DFT results

formula	space group	case	functional	surface formation energy [J m-2]
Ca2ScBiO6	P21/c	(010) facet, 5.8 Å film	DFT (PBEsol)	1.18
ordered Cd0.75Zn0.25S	R3m	(11-20) facet, 4.0 Å film	hybrid DFT (HSE06)	0.31
PdCu2	I4/mmm	(001) surface, 13.4 Å film	PET-OMAD-S (machine-learned potential)	1.93
Nb2CN	P63/mmc	(11-20) facet, 7.8 Å film	DFT (PBEsol)	2.75